Calculated properties

compound & symmetry & system & functional & static frequency of the softest supercell mode at 600 K from SCPH with an r2SCAN-corrected MLIP [cm-1] & static-limit frequency of the lowest-lying mode that doubles the unit cell, from SCPH at 600 K with a machine-learned potential corrected to the r2SCAN level [cm-1] & static-limit frequency of the softest q = 0 optical phonon at 600 K from SCPH with a machine-learned force field corrected to r²SCAN [cm-1] & anharmonicity measure σ including zero-point motion at 600 K from SCPH with an r2SCAN-corrected potential & volume at 600 K from SCPH with an r2SCAN-corrected machine-learned potential [A^3/atom] & vibrational contribution to the free energy at 600 K by SCPH with an interatomic potential corrected to the r2SCAN level [meV atom⁻¹] \\
\hline
CoTi2Se4 & C2/m & temperature: 600 & self-consistent phonons (a learned potential corrected by r²SCAN, on DFT's structure as the potential relaxed it when warm) & 37 & 45 & 92 & 0.35 & 19.64 & -157.5 \\